We ran r2SCAN+rVV10 on the reaction Si-O + NH3 → Si-NH2 + H-O of one molecule with one Si-O bond in SiOₓ glass (x = 1.75, simulated as Si$_{40}$O$_{70}$) (one site chosen for a low-lying TS, d(Si–O) = 1.63 Å, ∠Si–O–Si = 140°, 4 O on the attacked Si, 2 Si on the leaving O) (remark: this method missed its lab check on reaction energies; the glass is a bond-switching model) and found that its reaction free energy (25 °C, 1 bar of each gas) is 0.47 eV, its reaction free energy (400 °C, 1 bar of each gas) is 1.01 eV and its reaction free energy (900 °C, 1 bar of each gas) is 1.68 eV.
When the reaction [C4H10O3Si]H* + MoO2Cl2 → [C4H10O3Si]MoO2Cl* + HCl at a full inhibitor layer of butyltrihydroxysilane (bound by Si(nBu)(OH)3 + NH2* → SiC4H11O3* + NH3; 3.4 per nm²), less one molecule per cell, on amorphous Si3N4 with 4.3 NH2 and 4.3 NH per nm² (1.16 nm² cell, gas at 10 Pa) is calculated with transition-state theory on ωB97M-V//r2SCAN+rVV10 (remark: not checked against measurements; its edge-sharing tetrahedra may be unusually reactive; one patch of a glass that a learned potential made; the reference layer relaxed to a lower form; the slab has a lower form; with estimated vibrations), the lg(r$_{net}$ / s⁻¹) per site, competing pathways excluded, T = 250 °C is -0.3, the lg(r$_{net}$ / s⁻¹) per site, competing pathways excluded, T = 400 °C is -0.4 and the lg(r$_{net}$ / s⁻¹) per site, competing pathways excluded, T = 550 °C is -0.5.
When the reaction Ni(iPr-dad)2* → Ni(CH3CH(CH3)NCHCHNC(CH3)CH3)(iPr-dad)* + H* on Ni/Si-terminated NiSi(111) precovered with 13.0 Si per nm² (1.54 nm² cell, iPr-dad: 1,4-diisopropyl-1,4-diazabutadiene) is calculated with harmonic transition-state theory on rev-vdW-DF2 (remark: this method missed its lab check on clean surfaces' barriers; the surface itself rearranges; the search may have missed a lower arrangement of the layer), the 300 °C reverse rate constant per site at unit coverages, log10(k/s⁻¹) is -8.5.
We ran r2SCAN+rVV10 on CO adsorption on Si(100)-2×1 with a single Cl on each atom of every dimer (coverage 0.85 × 10¹⁴ cm⁻², molecular state) and found that its min. nonbonded d(O···Cl), O in adsorbate, Cl in surface is 3.41 Å and its largest change in C-O bond length on adsorption is 0.000 Å.
When dissociative electron attachment to gas-phase SnF$_{2}$I yielding F⁻ and SnFI is calculated with r2SCAN-D4//ωB97X-D3(BJ) (remark: not checked against measurements), the thermochemical onset at 0 K is -0.14 eV.
We ran r²SCAN on germanium (space group Fd-3m) with a substitutional gallium concentration of 1.4×10²¹ atoms/cm³ (3.12 at.%) (periodically doped with neutral impurities, r2SCAN cell parameters from before doping, excluding SOC, CB edge read at the L point) (remark: the same calculation in HSE06 missed its lab check) and found that its blue shift of the absorption edge of the undoped host at the same hole concentration in jellium is 0.935 eV, its hole optical effective mass (undoped host, same hole concentration, jellium background) is 0.318 m_e and its unscreened Drude plasma frequency of the pure host with equivalent jellium-compensated hole doping is 2.43 eV.
We ran r2SCAN+rVV10 on a slab model of the monoclinic HfO$_{2}$ (010) surface (P21/c, free-standing, 6 cation layers) (uncapped, biaxial strain: -3%) (remark: not checked against measurements) and found that its avg. bond length (cation layer no. 1 from the surface, top/bottom avg.) is 2.052 Å, its avg. bond length (cation layer no. 2 from the surface, top/bottom avg.) is 2.104 Å and its avg. bond length (cation layer no. 3 from the surface, top/bottom avg.) is 2.103 Å.
When the gas-phase dissociative electron attachment e⁻ + SiMe2(OMe)2 → SiMe(OMe)2 + CH3⁻ is calculated with B2GP-PLYP-D3(BJ)//ωB97X-D3(BJ) (remark: not checked against measurements), the thermochemical onset at 0 K is 4.03 eV.
We ran r²SCAN on interfacial O in the Cu(111)/Ti-TiN(111) coincidence interface (Ti-terminated TiN) (most stable interstitial site, one solute atom per 0.66 nm², matched at 4:3 surface cells, rotated by 30°, TiN strained by -2.4% and -2.4%) (remark: not checked against measurements; an idealized interface, with no sites tried inside the TiN) and found that its E$_{seg}$ relative to an interstitial site in bulk Cu (negative if bound) is -3.06 eV.
We ran DFT-LDA on Pca2₁ Hf$_{0.5}$Zr$_{0.5}$O$_{2}$ with 6.25% Sc on cation sites, compensated by vacancies on 1.56% of O sites ((001) film with ε$_{xx}$ = ε$_{yy}$ = +2% in the film plane, one quasirandom Hf$_{15}$Zr$_{15}$Sc$_{2}$O$_{63}$ supercell, monodomain, index 1 for the long axis, index 3 for the polarization direction relative to fluorite) (remark: not checked against measurements) and found that its stiffness coefficient C11 is 316 GPa, its stiffness coefficient C22 is 372 GPa, its stiffness coefficient C33 is 352 GPa, its stiffness coefficient C23 is 117 GPa, its stiffness coefficient C13 is 100 GPa and its stiffness coefficient C12 is 108 GPa.
We ran ωB97X-D3(BJ) on the transition state of the gas-phase ligand exchange Pt(CH3)2(CO)2 + BH3 → PtH(CH3)(CO)2 + BH2CH3 (singlet path) and found that its imaginary-mode wavenumber (magnitude) is 242 1/cm, its length of the additional Pt-B bond between the two reactants is 2.47 Å, its Pt-B MBO (additional reactant–reactant bond) is 0.19 and its Hirshfeld charge of the first reactant fragment is 0.29 e.
We ran HSE06 (partly with r2SCAN force constants) + T-matrix and Boltzmann transport on $\mathrm{Y_{Si}}$ in 3C-SiC (space group F$\bar{4}$3m) (charge state -1, free-carrier scattering neglected, defect concentration 1 × 10²⁰ cm⁻³) (remark: the same calculation in r2SCAN missed its lab check on dopants that give free carriers; from a small supercell, whose images affect the defect strongly) and found that its average phonon-defect relaxation rate 1/τ at 2 THz, mass mismatch only is 0.37 ns⁻¹, its average phonon-defect relaxation rate 1/τ at 3 THz, mass mismatch only is 2.5 ns⁻¹, its average phonon-defect relaxation rate 1/τ at 4 THz, mass mismatch only is 13 ns⁻¹, its average phonon-defect relaxation rate 1/τ at 6 THz, mass mismatch only is 260 ns⁻¹, its average phonon-defect relaxation rate 1/τ at 8 THz, mass mismatch only is 100 ns⁻¹ and its average phonon-defect relaxation rate 1/τ at 12 THz, mass mismatch only is 55 ns⁻¹.
When Ta/N co-substituted rutile TiO$_{2}$ (1 Ti-site Ta and 1 O-site N per 8 f.u.) (clamped single-domain crystal at 0 K, lowest-energy atomic arrangement found, optimized at zero stress, space group Cm, referred to ideal rutile axes a ≤ b) is calculated with GGA-PBEsol (remark: the same calculation in r2SCAN+rVV10 missed its lab check; the cell is polar, so this may be a frozen ferroelectric's response; undoped rutile TiO2 comes out much too soft), the c-axis relative permittivity between −1 and +1 MV/cm is 202, the induced polarization at 1 MV/cm in the stiffer direction along the c axis is 14.64 μC/cm2, the energy storage density at 1 MV/cm in the stiffer direction along the c axis is 6.54 J/cm³, the dielectric polarization induced by a c-axis bias of 1 MV/cm of the softer polarity is 20.88 μC/cm2 and the stored energy density at 1 MV/cm along c (softer field polarity) is 9.53 J/cm³.
When a shorted capacitor of tetragonal (P4mm) BaTiO3 (001) between V(001) electrodes (16 cation planes thick, ending in TiO2 below and BaO above, bcc V strained to fit the film, abrupt single-domain model, polarized away from the top interface) is calculated with RPBE on r2SCAN+rVV10 geometries (remark: not checked against measurements; the electrode is strained by up to 5.9%; carriers spilled into the film in r2SCAN+rVV10, so barriers and fields reflect a pinned band edge, not the interface), the internal electric field along the film normal (positive along the polarization) is 1.1 MV/cm.
We ran PBEsol ΔSCF on r2SCAN+rVV10 geometries on a C atom (in CH3; bonded to 3 H, and to Si of the surface) of reacted InMe3 (split into C2H6In (on Si and Ti) and CH3 (on Si)) on bare (001) surface of C54-TiSi$_{2}$ (adsorption density 0.64 nm⁻²) (remark: its lab check passed, but had no case like this; the thin slab distorts; the surface is metastable, as it has a lower form; other products may be lower) and found that its BE(C 1s) relative to the Fermi edge with single-line experimental calibration is 284.18 eV.
When an In atom (with a share of the trapped electrons; neighbours O at 2.11, 2.21, 2.27 and 2.27 Å; nearest metal Ga at 2.58 Å; 4.55 Å from the defect) at interstitial H (charge -1; as a hydroxyl; nearest metals Zn at 2.4 Å, Ga at 2.5 Å, In at 2.5 Å, In at 3.0 Å and Ga at 3.2 Å) in amorphous 2:2:1 indium-gallium-zinc oxide is calculated with LAK ΔSCF on r2SCAN geometries (remark: not checked against measurements; a learned potential made the glass; it may ionize in a larger cell; metals trap two of the electrons, and in HSE06 such forms are almost never as stable as charge +1; without the cell's charged background, about 0.2 eV higher per unit of positive charge), the E$_{B}$(In 3d) − ⟨E$_{B}$(In 3d, defect-free film)⟩ is -0.61 eV.
When D022 NbPd3 (space group I4/mmm) (averaged over orientations, single crystal with fully diffuse surfaces) is calculated with r2SCAN + a Boltzmann size-effect model (remark: not checked against measurements; its bulk resistivity comes from a calculation that missed its lab check), the 295 K resistivity of a 5 nm-thick film is 28.7 μΩ·cm, the 295 K resistivity of a 10 nm-thick film is 21.6 μΩ·cm, the 295 K resistivity of a 20 nm-thick film is 17.7 μΩ·cm and the 295 K resistivity of a 50 nm-thick film is 15.3 μΩ·cm.
We ran r2SCAN+rVV10 with spin–orbit coupling on the Ge vacancy in free-standing puckered monolayer GeSe (remark: an unsure charge correction; such values missed their lab check) and found that its transition level ε(+2/0) measured from the VBM is -0.51 eV, its transition level ε(+2/0) measured down from the CBM is 2.07 eV, its (+2/0) charge transition level relative to the vacuum level is -5.48 eV, its transition level ε(0/-2) measured from the VBM is 0.93 eV, its transition level ε(0/-2) measured down from the CBM is 0.64 eV and its (0/-2) charge transition level relative to the vacuum level is -4.04 eV.
When a single Mn atom adsorbed on Ta(110) is calculated with transition-state theory on PBEsol with r2SCAN+rVV10's prefactor (remark: the same calculation in r2SCAN+rVV10 missed its lab check on barriers), the single-path hopping rate in the most favorable direction at 25 °C is 470000 s⁻¹, the single-path hopping rate in the most favorable direction at 100 °C is 1.1e+07 s⁻¹, the single-path hopping rate in the most favorable direction at 250 °C is 3.7e+08 s⁻¹ and the single-path hopping rate in the most favorable direction at 400 °C is 2.7e+09 s⁻¹.
When the antiphase boundary on (110) in InSb (space group F-43m) (after sliding sideways from the ideal structure, under 2% compressive biaxial strain in the plane) is calculated with r²SCAN (remark: not checked against measurements), the fault energy per unit area is 238 mJ/m².
When an In atom (bonded to 5 O at 2.08 to 2.17 Å) in amorphous InGaZnO4 of low density (5.53 g/cm³) (defect-free, quenched sample 6) is calculated with r2SCAN with semicore states (remark: such values missed their lab check, which had only other elements; a learned potential made the glass; the sign means little, as η is near 1), the ¹¹⁵In nuclear quadrupole coupling constant (C_Q) is 151 MHz.
We ran collision-limit rate theory on PW6B95-D3(BJ)//ωB97X-D3(BJ) on the gas-phase formation of Al(OOH)Cl2 and HCl from AlCl3 and H2O2 by protonolysis (remark: the same calculation in ωB97M-V missed its lab check on rates; no saddle was found, and the real rate may be far lower; a second search found a slower path, over a saddle) and found that its base-10 logarithm of an upper limit to the limiting high-pressure rate constant k$_{∞}$ in cm³ molecule⁻¹ s⁻¹ at 100 °C is -10.4, its base-10 logarithm of an upper limit to the limiting high-pressure rate constant k$_{∞}$ in cm³ molecule⁻¹ s⁻¹ at 200 °C is -10.2, its base-10 logarithm of an upper limit to the limiting high-pressure rate constant k$_{∞}$ in cm³ molecule⁻¹ s⁻¹ at 300 °C is -10.1 and its base-10 logarithm of an upper limit to the limiting high-pressure rate constant k$_{∞}$ in cm³ molecule⁻¹ s⁻¹ at 400 °C is -10.0.
We ran DFT-LDA on scandium- and antimony-doped TiO$_{2}$ anatase (4 Sc and 4 Sb in place of titanium in 8 formula units) (energetically most favorable arrangement found, stress-free (I$\bar{4}$m2), referred to the ideal anatase cell with a ≤ b) (remark: the same calculation in r2SCAN+rVV10 missed its lab check) and found that its frequency of the soft mode polarized along a is 277 1/cm, its frequency of the b-polarised soft phonon is 277 1/cm, its soft-mode wavenumber along c is 421 1/cm, its fraction of the a-axis ionic permittivity due to the soft mode is 0.37, its soft-mode fraction of the ionic dielectric constant along b is 0.37 and its ratio of the soft-mode dielectric strength to the ionic permittivity along c is 0.75.
When Ir on Al's site in CuAl2 (space group I4/mcm) is calculated with r2SCAN + defect scattering theory (remark: not checked against measurements), the orientationally averaged specific residual resistivity (dilute limit) is 13.3 μΩ cm per at.%, the specific residual resistivity along the a axis (dilute limit) is 14.2 μΩ cm per at.% and the Δρ$_{0}$,c per at.% in the dilute limit is 11.6 μΩ cm per at.%.